Co8OsO4(SO4)7 (Pm, no. 6) by r2SCAN+U, from the elastic constants → polycrystalline longitudinal sound velocity 5.61 km/s, S-wave velocity VS of the polycrystalline aggregate 3.13 km/s, ΘD (elastic) 458 K
CrZr31O15N33 (P1) by r2SCAN, from the elastic constants → polycrystalline longitudinal sound velocity 7.61 km/s, S-wave velocity VS of the polycrystalline aggregate 4.08 km/s, ΘD (elastic) 577 K
CuTa15Si6N24 (P-62m, no. 189) by r2SCAN, from the elastic constants → polycrystalline longitudinal sound velocity 5.85 km/s, S-wave velocity VS of the polycrystalline aggregate 3.06 km/s, ΘD (elastic) 417 K
zinc pyroarsenate (Fdd2, no. 43) by r2SCAN, from the elastic constants → polycrystalline longitudinal sound velocity 5.59 km/s, S-wave velocity VS of the polycrystalline aggregate 2.88 km/s, ΘD (elastic) 413 K